Li2 Nb1 O6 Ta1 (R3), electron carriers by PBEsol on HSE06 bands + spin-orbit coupling (remark: The mobility isn't shown to be converged with the carriers' mesh of wavevectors; The conductivity mass isn't shown to be converged with the carriers' mesh of wavevectors) => all-valley density-of-states mass m_DOS at 300 K 5.3 mₑ, effective density of states (300 K) 31 ×10¹⁹ per cm³, modelled thermopower at 300 K for a carrier density of 1 × 10¹⁸ cm⁻³ -640 μV K⁻¹, highest model-predicted power factor (PF) at 300 K 7.1 μW/(cm K²), optical dielectric constant 4.50, εs 36.2
sulfur trioxide (P2₁/c), hole carriers by PBEsol on HSE06 bands (remark: At their thermal speed the carriers would travel less than 0.5 nm between collisions, so transport in bands, which the calculation assumes, doesn't hold) => all-valley density-of-states mass m_DOS at 300 K 4.5 mₑ, effective density of states (300 K) 24 ×10¹⁹ per cm³, modelled thermopower at 300 K for a carrier density of 1 × 10¹⁸ cm⁻³ 630 μV K⁻¹, highest model-predicted power factor (PF) at 300 K 2.4 μW/(cm K²), optical dielectric constant 2.40, εs 5.2